rhombohedral RaMoF6 (R-3m), +2% biaxial strain parallel to (11-20) | r2SCAN | strain normal to the (11-20) plane: -1.433 %
C40 VSi2 (P6222), +0.5% biaxial strain parallel to (11-20) | r2SCAN | strain normal to the (11-20) plane: -0.167 %
rhombohedral AgCN (R3m), -0.5% biaxial strain parallel to (11-20) | HSE06+D3 | strain normal to the (11-20) plane: 0.706 %
hexagonal NbAu2 (P6/mmm), -3% biaxial strain parallel to (11-20) | r2SCAN | strain normal to the (11-20) plane: 2.398 %
Hf4AlC3 (P63/mmc), +1% biaxial strain in the (11-20) plane | r2SCAN | strain normal to the (11-20) plane: -0.423 %
trigonal PbGe3C2 (P3m1), -2.25% biaxial strain parallel to (11-20) | r2SCAN | strain normal to the (11-20) plane: 1.411 %
hexagonal NbTe (P63/mmc), +2% biaxial strain parallel to (11-20) | r2SCAN | strain normal to the (11-20) plane: -2.038 %
Pb3CdS2Se2 (R3m), -2.25% biaxial strain in the (11-20) plane | HSE06 | strain normal to the (11-20) plane: 2.591 %
rhombohedral IrO3 (R-3c), +2% biaxial strain parallel to (11-20) | r2SCAN | strain normal to the (11-20) plane: -0.816 %
rhombohedral Au5Sn (R32), -3% biaxial strain parallel to (11-20) | r2SCAN | strain normal to the (11-20) plane: 5.518 %
rhombohedral BaCoZnAl (R3m), +3% biaxial strain parallel to (11-20) | r2SCAN | strain normal to the (11-20) plane: -1.671 %
NiAs-type IrSn, +1.5% biaxial strain parallel to (11-20) | r2SCAN | strain normal to the (11-20) plane: -1.831 %